Simulation summary

SCAN+rVV10 predicts that substitutional vanadium on the Al site in zinc blende AlP (space group F-43m, #216) (substitution level 1/27) has a total spin moment m_s of the cell of 1.999 μ_B and a highest spin magnetic moment among all atomic sites of 1.865 μ_B. DFT-r2SCAN predicts that a (11-20) slab of AsHg2K2Sb (space group P3m1, #156) (4.7 Å thick layer) has a γ_surf of 0.3 J/m^2.